| crystal | space group | system | method | result |
|---|---|---|---|---|
| orthorhombic Sr3Zn3In(001) | Cmcm | Sr-terminated, with Zn beneath and, on the other side, SrZn-terminated, with Sr beneath | r2SCAN | averaged surface energy E_surf 0.60 J m⁻²; average isotropic surface stress (positive = tensile) 0.4 N/m |
| rhombohedral FeRh4Ge2(01-12) | R-3m | Fe-terminated, with 2 Rh beneath and, on the other side, terminated by 2 Rh, with 2 Ge beneath | r2SCAN | averaged surface energy E_surf 1.90 J m⁻²; average isotropic surface stress (positive = tensile) 1.5 N/m |
| triclinic Bi14MoO24(1-11) | P1 | BiO-terminated, with Bi2O2 beneath and, on the other side, BiO-terminated, with Bi2O3 beneath | r2SCAN | averaged surface energy E_surf 0.25 J m⁻²; average isotropic surface stress (positive = tensile) 0.1 N/m |
| cubic Mn2Fe21B6(100) | Fm-3m | terminated by 2 Mn, with B beneath and, on the other side, B-terminated, with 4 Fe beneath | r2SCAN | averaged surface energy E_surf 2.62 J m⁻²; average isotropic surface stress (positive = tensile) 2.2 N/m |
| rhombohedral K2LiAlH6(0001) | R-3m | terminated by half a layer of Li, with K beneath and, on the other side, terminated by half a layer of Li, with KH3 beneath | r2SCAN | averaged surface energy E_surf 0.50 J m⁻²; onset of empty surface states below the bulk CB edge 1.19 eV; average isotropic surface stress (positive = tensile) -0.2 N/m |
| CaLaPS | R3m | (10-17) surface, ending in half a plane of S over La and, on the other side, ending in half a plane of S over Ca | r²SCAN+rVV10 | averaged surface energy E_surf 0.94 J m⁻²; average isotropic surface stress (positive = tensile) 0.4 N/m |
| rhombohedral ZnAlAsS(10-11) | R3m | Zn-terminated, with As beneath and, on the other side, S-terminated, with Al beneath | r2SCAN | averaged surface energy E_surf 0.92 J m⁻²; average isotropic surface stress (positive = tensile) -0.2 N/m |
| rhombohedral silver tantalate(01-15) | R3c | terminated by half a layer of AgO, with O and Ta beneath | r2SCAN | averaged surface energy E_surf 1.04 J m⁻²; average isotropic surface stress (positive = tensile) 0.7 N/m |
| tetragonal TiAu4(101) | I4/m | Au-terminated, with Ti beneath and, on the other side, Au-terminated, with Au beneath | r2SCAN | averaged surface energy E_surf 1.48 J m⁻²; average isotropic surface stress (positive = tensile) 1.8 N/m |
| Sc4AsS3 | I4/mmm | (101) surface, ending in ScS over ScS and ScAs and, on the other side, ending in ScS over ScAs | r2SCAN | averaged surface energy E_surf 0.98 J m⁻²; average isotropic surface stress (positive = tensile) 1.1 N/m |
| TiCuB | Cmcm | (110) surface, ending in half a plane of Ti over Ti and, on the other side, ending in half a plane of Ti over Cu | r2SCAN | averaged surface energy E_surf 3.21 J m⁻²; average isotropic surface stress (positive = tensile) 0.7 N/m |
| rhombohedral CdIn4As4Se(01-120) | R3m | CdIn4As4Se-terminated, with CdIn4As4Se beneath | r²SCAN+rVV10 | averaged surface energy E_surf 0.65 J m⁻²; average isotropic surface stress (positive = tensile) 0.5 N/m |
| Mg4Ir7As6 | Im-3m | (110) surface, ending in Mg2IrAs2 over 2 Ir and, on the other side, ending in 2 Ir over 2 As | r2SCAN | averaged surface energy E_surf 1.33 J m⁻²; average isotropic surface stress (positive = tensile) 0.5 N/m |
| Ba4TiAs4 | P-43n | (100) surface, ending in 4 Ba (out of Ba4As2) over 2 Ba, 2 As, 4 As and 3 Ti and, on the other side, ending in 2 Ba over 2 As (out of Ba4As2) and Ti | r²SCAN+rVV10 | averaged surface energy E_surf 0.78 J m⁻²; onset of empty surface states below the bulk CB edge 0.35 eV; average isotropic surface stress (positive = tensile) 0.2 N/m |
| tetragonal titanium trialuminide(101) | I4/mmm | Al-terminated, with Al, Al, Ti, Al, Al, Al and Ti beneath and, on the other side, Al-terminated, with Al, Ti, Al, Al, Al and Ti beneath | r2SCAN | averaged surface energy E_surf 1.98 J m⁻²; average isotropic surface stress (positive = tensile) 2.1 N/m |
| tetragonal Ba2LaB18(001) | P4/mmm | Ba-terminated, with B, 4 B, B and Ba beneath and, on the other side, B-terminated, with 4 B, B and La beneath | r2SCAN | averaged surface energy E_surf 2.31 J m⁻²; average isotropic surface stress (positive = tensile) -0.7 N/m |
| orthorhombic MnIr3Al4(001) | Pmmm | IrAl-terminated, with MnAl beneath and, on the other side, IrAl-terminated, with IrAl and MnAl beneath | r2SCAN | averaged surface energy E_surf 1.85 J m⁻²; average isotropic surface stress (positive = tensile) 4.5 N/m |
| cubic SrCaZnIn(111) | F-43m | Zn-terminated, with Sr beneath and, on the other side, Ca-terminated, with In beneath | r2SCAN | averaged surface energy E_surf 0.65 J m⁻²; average isotropic surface stress (positive = tensile) 0.3 N/m |
| hexagonal YMgIn(10-10) | P-62m | Mg-terminated, with In beneath and, on the other side, YMgIn-terminated, with Mg beneath | r2SCAN | averaged surface energy E_surf 1.24 J m⁻²; average isotropic surface stress (positive = tensile) 0.6 N/m |
| C14 TaCr2(10-11) | - | terminated by half a layer of Ta, with 2 Cr beneath and, on the other side, terminated by half a layer of Ta, with TaCr beneath | r2SCAN | averaged surface energy E_surf 3.66 J m⁻²; average isotropic surface stress (positive = tensile) 3.4 N/m |
| orthorhombic (H3O)CdCl3(001) | Pnma | H2Cl-terminated, with O beneath and, on the other side, Cl-terminated, with Cl and Cd beneath | r²SCAN+rVV10 | averaged surface energy E_surf 0.22 J m⁻²; onset of empty surface states below the bulk CB edge 0.14 eV; average isotropic surface stress (positive = tensile) 0.3 N/m |
| monoclinic Cu2Ga2TeSe3(11-1) | C2 | Cu-terminated, with GaSe2 beneath and, on the other side, CuGaTeSe-terminated, with GaSe2 beneath | r2SCAN | averaged surface energy E_surf 0.39 J m⁻²; average isotropic surface stress (positive = tensile) 0.5 N/m |
| CaRu2GeP | I4mm | (101) surface, ending in Ca over Ru and, on the other side, ending in Ru over P | r2SCAN | averaged surface energy E_surf 1.87 J m⁻²; average isotropic surface stress (positive = tensile) 0.9 N/m |
| orthorhombic NdMnB4(010) | Pbam | terminated by 2 B, with Nd beneath | r2SCAN | averaged surface energy E_surf 2.37 J m⁻²; average isotropic surface stress (positive = tensile) 0.6 N/m |